{"formula": "SnSi2O6", "sg": "C222", "case": "uniaxially strained by +1.2% along [010]", "xc": "PBEsol", "lattice parameter along the a axis [angstrom]": 5.211, "cell parameter along the b axis [angstrom]": 9.668, "c [angstrom]": 5.834, "mass density [g cm⁻³]": 3.061, "mean distance to the closest neighbouring atom [angstrom]": 1.654, "shortest Si nearest-neighbour distance [angstrom]": 1.616}